With DFT-PBEsol, we obtain for Sc₄C₂SbTe [P6̄m2] an E_f of -0.9 eV atom⁻¹.
With DFT-r2SCAN, we obtain for LiZnP [P6₃mc] an E_f of -0.6 eV atom⁻¹.
With r²SCAN+rVV10, we obtain for ZnC₂N₂S₂ [C2/m] an E_f of 0.0 eV atom⁻¹.
With DFT-PBEsol, we obtain for TiAgCu [I4mm] an E_f of 0.0 eV atom⁻¹.
With DFT-HSE06, we obtain for ordered W₀.₇₅Mo₀.₂₅ [Cmmm] an E_f of 0.0 eV atom⁻¹.
With DFT-HSE06, we obtain for Sr₆Se₃TeS₂ [C2/m] an E_f of -2.2 eV atom⁻¹.
Calculations on KLi₂Bi [Pmmn] with MS2 yield an E_f of -0.5 eV atom⁻¹.
With DFT (LDA), we obtain for SrSnTeO₆ [P312] (remark: doubtful: it includes the strain energy of another functional's geometry) an E_f of -2.2 eV atom⁻¹.
Calculations on KGaGeBrCl₅ [P1] with DFT-PBEsol yield an E_f of -1.2 eV atom⁻¹.
Calculations on In₃Ga₃Sb₅As [P3m1] with PET-OMat-S (machine-learned potential) yield an E_f of -0.1 eV atom⁻¹.
With r²SCAN+SOC, we obtain for Y₂Sc₂Sn₂N [I4/mmm] an E_f of -1.3 eV atom⁻¹.
With DFT-HSE06, we obtain for Al₅N₂AsSb₂ [R3m] (remark: doubtful: it relaxed to a cell whose proportions differ from the given one's by over 8%) an E_f of -0.2 eV atom⁻¹.
Calculations on NiCu₃Ag [Cm] with SCAN (remark: doubtful: it includes the strain energy of another functional's geometry) yield an E_f of 0.1 eV atom⁻¹.
Calculations on ScHf₂N₃ [P3̄m1] with r²SCAN+SOC yield an E_f of -2.0 eV atom⁻¹.
Calculations on ordered MgS₀.₂Se₀.₈ [Immm] with rVV10 (remark: doubtful: it includes the strain energy of another functional's geometry) yield an E_f of -1.3 eV atom⁻¹.
With BLYP, we obtain for YTlPbI₆ [P312] an E_f of -1.3 eV atom⁻¹.